{"formula": "ordered Hg0.8Zn0.2Se (11-20) surface", "sg": "R3m", "case": "8.7 Å thin film", "xc": "Stillinger-Weber (force field)", "specific surface energy [J/m^2]": 0.58}